DFT results

Task: estimate the DFT (PBE) result for CaHgZn2S4 in P3m1.
Answer: calculated band gap 1.0 eV